Computed values

formula & space group & case & functional & remark & result \\
\hline
LaCl$_{3}$ in its bulk form & P63/m & etch reaction LaCl3(s) + 2 CO(g) → LaCl3(CO)2(g) & r²SCAN+rVV10 & - & overall energy of reaction per atom etched 2.55 eV \\
wurtzite AlN & P63mc & Ga on Al's site, neutral, 1e20 defects/cm³ & r²SCAN + T-matrix and Boltzmann transport & this method missed its lab check & κ$_{lat}$ perpendicular to c at 300 K 186 W/mK; c-axis lattice thermal conductivity κ$_{L}$ at 300 K 181 W/mK \\